HSE06 predicts that interstitial O near the interface of Si2N2O on Si(001) (0.6 Å into the Si from interface 2, bonded to 2 Si at charge 0, bonded to 2 Si at charge -2) (remark: one site in one model; the defect moves or rebonds away from this site; this method missed its lab check) has an isotropic part of the 29Si hyperfine tensor at the atom with the largest spin, charge state -1 of -242.1 MHz.
r2SCAN+rVV10 on rev-vdW-DF2 geometries predicts that an ordered monolayer of the carboxylic acid C7H6O2 (R-COOH → RCOO* + ½ H2, R = phenyl) on clean niobium (110) surface (remark: not checked against measurements; a small difference, which magnifies errors; at one density or more, a carboxylate has bent over, and binds through its carbon too) has a reaction energy ΔE_r per molecule inserted into the monolayer (from 3.72 to 4.34 molecules/nm², negative if downhill) of -3.6 eV and a reaction energy ΔE_r per molecule inserted into the monolayer (from 4.34 to 5.21 molecules/nm², negative if downhill) of -1.5 eV.